When interstitial Mo in 4H-SiC (P63mc) is calculated with HSE, the nearest-neighbour Mo–C distance, charge state +3 is 2.11 Å, the nearest-neighbour Mo–C distance, charge state +2 is 2.13 Å, the nearest-neighbour Mo–Si distance, charge state +1 is 2.18 Å and the nearest-neighbour Mo–Si distance, charge state 0 is 2.19 Å.